First-principles data

Calculations on TeO2(101) [P41212] covered by NiWO4(010) [P2/c] with r²SCAN+rVV10 with HSE06 band edges yield a valence band offset Ev(NiWO4) − Ev(TeO2) of 0.101 eV and a conduction band offset Ec(NiWO4) − Ec(TeO2) of -0.138 eV.
Calculations on ScSe3 (Cmcm) with r2SCAN meta-GGA yield a bulk modulus of 46 GPa.